Calculated properties

## BCNa in P6_3/mmc, Sr replacing Na, 12.5% Sr-doped
SOGGA11-X results
remark: doubtful
theoretical widest gap near the Fermi level: 1.636 eV
net spin moment of the cell: 0.000 μB
largest spin moment on one atom: 0.000 μB

## magnesium tetraboride in Pnma, Be replacing B (5-fold site), 1 of 32 replaced
OFR2 results
remark: doubtful
substitution energy: 1.55 eV

## LiLaGe2 in Pnma, (001) surface, 5.4 Å film
r2SCAN results
ionization energy: 3.28 eV

## ordered Mg0.5Cd0.5TiN2 in Pc
AM05 results
remark: doubtful: it includes the strain energy of another functional's geometry
energy of mixing from CdTiN2 and MgTiN2 in the Pna21 structure: 21.79 meV/atom

## TiAgAl2 in P4/mmm, neutral Ti vacancy, 32-atom cell
r2SCAN results
mean outward shift of the defect site's first shell of neighbours: -0.027 Å
largest shift of a host atom: 0.035 Å

## Al3P2Sb in I-4m2, Ge substituting for Al (next to 2 P and 2 Sb), 1 in 15
HSE06 results
theoretical widest gap near the Fermi level: 0.848 eV
theoretical gap between filled and empty levels: 0.275 eV
net spin moment of the cell: 1 μB
largest spin moment on one atom: 0.133 μB

## Nb4VSn2 in R-3m, (0001) surface, 13.1 Å film
HSE06 results
remark: doubtful: it includes the strain energy of another functional's geometry
surface energy: 2.72 J/m2

## CdI2-type VBr2 in P-3m1, sheet, 4 layers
LAK results
remark: not the ground state
net moment: 1.00 μB/atom

## ordered Mg0.125Zn0.875O in R3m, Co replacing Zn (site 4 of 7), 1 of 21 replaced
HSE06 results
theoretical gap between filled and empty levels: 2.090 eV
net spin moment of the cell: 3 μB
largest spin moment on one atom: 2.659 μB

## ordered Sn0.5Ge0.5Se2 in P2_1/m, 2D sheet, number of layers: 2
rev-vdW-DF2 results
ionization energy: 5.93 eV

## FLa2NSe in C2/m, (010) face, t_film = 8.1 Å
vdW-DF3-opt1 results
electron affinity: 2.41 eV

## ordered In0.75Ga0.25P in I-42m, neutral Cu in an interstitial position, relative to the pure elements, supercell of 32 atoms
LDA results
remark: doubtful: it includes the strain energy of another functional's geometry
defect formation energy: 1.75 eV

## HgSbAs in R3m, (11-20) surface, 5.8 Å film
PBEsol results
surface energy: 0.37 J/m2

## Al2AsInP2, (100) slab, around 8 Å in thickness, indices relative to the ordered structure's axes, outermost As exchanged for Sb
r2SCAN results
ionization energy: 5.05 eV

## Hf3CrAl3Ge2 in P31m
PBEsol results
lattice constant a: 6.557 Å
lattice constant c: 4.015 Å

## TaNb2W5 in I4/mmm, Sc substituting for Ta, 1 in 4
r2SCAN-L results
substitution energy: 1.38 eV